* hexagonal close-packed Ti, substitutional Ir, 1 in 36: r²SCAN+SOC (remark: doubtful: it includes the strain energy of another functional's geometry) substitution energy -1.21 eV
* NbW2Mo4 (100) surface (No. 69), 7.9 Å film: HSE work function 4.06 eV
* SrGeF6 (001) surface (No. 225), 12.6 Å film: WC (remark: doubtful: it includes the strain energy of another functional's geometry) surface energy 0.36 J/m²
* Zr3SeTe5 (No. 156), neutral missing Te atom (site 5 of 5), 36-atom cell: LDA density of states within about 0.4 eV of the Fermi level 0.426 states/eV per atom
* YbCu2Si2 (100) surface (No. 139), 7.8 Å film: r²SCAN+SOC density of states within about 0.2 eV of the Fermi level 2.024 states/eV per atom
* YPtSn (P31m), Ta substituting for Y, 1 in 9: MS-B86bl density of states within about 0.4 eV of the Fermi level 0.334 states/eV per atom
* NiAu4Zn3 (P4/mmm), (110) surface, 4.4 Å film: GGA-PBEsol (remark: doubtful) density of states within about 0.2 eV of the Fermi level 0.485 states/eV per atom
* TiHf2NbO8 (No. 25), neutral missing O atom (site 5 of 8), 24-atom cell: r²SCAN density of states within about 0.4 eV of the Fermi level 0.204 states/eV per atom
* NbFe (No. 221): LDA density of states within about 0.4 eV of the Fermi level 1.088 states/eV per atom, spin polarisation near the Fermi level 43.41 %, largest spin moment on one atom 1.098 μB
* Ni2PtF8, (001) slab, about 8 Å thick (on the ordered crystal's own axes), with Cl for the outermost F: AM05 electron affinity 6.15 eV
* Au3In (Pmmn), (001) surface, 10.3 Å film: GGA-PBEsol surface energy 0.77 J/m²
* YTiNbIr2 (No. 119), Ni replacing Ir, 1 in 10: GGA-PBEsol substitution energy 1.16 eV
* ScNbP (110) surface (No. 62), 9.4 Å film: PET-OMat-S (machine-learned potential) surface energy 1.81 J/m²
* Pd8Ag (No. 139): EAM (force field) shear modulus (Hill average) 45.93 GPa, Young's modulus (Hill average) 127.2 GPa, elastic constant C11 257.8 GPa, elastic constant C12 125.2 GPa, elastic constant C13 165.8 GPa, elastic constant C33 219.3 GPa
* Pd2Ni3GeSi3 (No. 38): PET-OMat-S (machine-learned potential) bulk modulus 154 GPa
* SrLa2Ag (P4mm): MGGAC density of states within about 0.4 eV of the Fermi level 1.166 states/eV per atom
* Mg2AuSn (P4/mmm), Ni substituting for Au, 1 in 8: GGA-PBEsol (remark: doubtful) density of states within about 0.4 eV of the Fermi level 0.335 states/eV per atom
* LiSc2RuO6 (No. 14), Ca replacing Sc, 1 in 8: HSEsol (remark: not the ground state; doubtful) calculated widest gap near the Fermi level 0.968 eV
* SnSi3 (C2/m), neutral Sn-on-Si antisite (site 2 of 3), 32-atom cell, Si-rich: PET-OMat-S (machine-learned potential) defect formation energy -0.36 eV
* Ca2RuRh3Si4 (P-4m2), Ir substituting for Rh (site 2 of 3), 1 in 12: HSE substitution energy 0.16 eV
* Pd2Ni2AgIn5 (P3m1), (11-20) surface, 8.8 Å film: optPBE-vdW work function 4.59 eV
* Hf2Se, (0001) slab, about 12 Å thick: GGA-PBEsol work function 4.29 eV
* NaBrF2 (No. 194), Cl replacing Br, 1 in 8: HSE calculated widest gap near the Fermi level 3.144 eV, calculated gap between filled and empty levels 3.144 eV
* CdGa5Al5O16 (Cm), neutral O vacancy (site 8 of 12), 27-atom cell, from the pure elements: LDA (remark: doubtful: it includes the strain energy of another functional's geometry) defect formation energy 5.50 eV